Computed values

GGA-PBEsol run on WTiNbSi₆ (P2) (remark: without LO-TO splitting) finished: maximum zone-center phonon frequency (no LO-TO splitting) = 422 cm^-1
SevenNet-0 (machine-learned potential) run on cubic perovskite YbCsCl₃ (Pm3̄m) (remark: without LO-TO splitting) finished: maximum zone-center phonon frequency (no LO-TO splitting) = 216 cm^-1
r2SCAN meta-GGA run on In₂CuAuSe₄ (I4̄) (remark: without LO-TO splitting) finished: maximum zone-center phonon frequency (no LO-TO splitting) = 211 cm^-1
GGA-PBEsol run on Zn4VPN6 (Cm) (remark: without LO-TO splitting) finished: maximum zone-center phonon frequency (no LO-TO splitting) = 911 cm^-1